Calculated properties

| Compound | System | Method | Average bond distance between W and the carboxyl O of the ligand [angstrom] | Mean coordination bond length ⟨W–N(ring)⟩ [angstrom] | d_avg(W=O) [angstrom] | Average W–O(hydroxide) bond length [angstrom] | Count of donated hydrogen bonds to outer-sphere water | Number of H-bonds accepted by the solute from the outer waters |
|---|---|---|---|---|---|---|---|---|
| [WO₂(C₆H₄NO₂)(OH)₂]− in water | octahedral, singlet, ligand bound by 1 carboxyl O and 1 ring N; ligand, in any protonation state: picolinate | B3LYP-D4/C-PCM with 12 explicit outer waters | 2.174 | 2.370 | 1.760 | 1.941 | 2 | 6 |